Simulation summary

- InGaAl2P2Sb2 (P2): r2SCAN meta-GGA ΔHf -0.34 eV per atom
- Ba1 In2 Te4 (P4/nbm): PET-OMAD-S (machine-learned potential) ΔHf -0.75 eV per atom
- Au1 B1 Ti1 (Cmcm): DFT-LDA ΔHf -0.75 eV per atom
- Cs2Sr2BiAs (P4mm): DFT (PBEsol) ΔHf -0.76 eV per atom
- Al1 As1 Ni5 (P4/mmm): HSE06 hybrid DFT (remark: doubtful: it includes the strain energy of another functional's geometry) ΔHf -0.42 eV per atom
- Pb5 S1 Se3 Te1 (I4mm): HSE06 hybrid DFT ΔHf -0.55 eV per atom
- TiSiTaC3 (Imm2): SevenNet-l3i5 (machine-learned potential) ΔHf -0.29 eV per atom
- YLaSi2 (Pmc21): WC (remark: doubtful: it includes the strain energy of another functional's geometry) ΔHf -0.80 eV per atom
- Ca2ZnO3 (Immm): DFT-LDA (remark: doubtful: it includes the strain energy of another functional's geometry) ΔHf -2.94 eV per atom
- Ba2Pt2Zn (R-3m): r2SCAN meta-GGA ΔHf -0.68 eV per atom
- TaPt4 (I4/m): r2SCAN meta-GGA ΔHf -0.59 eV per atom
- Hf1 La1 O1 Y2 (P4/mmm): r2SCAN meta-GGA ΔHf -1.14 eV per atom
- Mo3Ni (Pm-3n): r²SCAN+rVV10 ΔHf 0.07 eV per atom
- ordered Hg0.75Zn0.25S (I-42m): optB88-vdW ΔHf -0.37 eV per atom
- Al1 Au6 Mg1 (Fm-3m): r2SCAN meta-GGA ΔHf -0.28 eV per atom
- Cl6 Cs1 Ga1 Sr1 (P312): DFT (PBEsol) ΔHf -1.82 eV per atom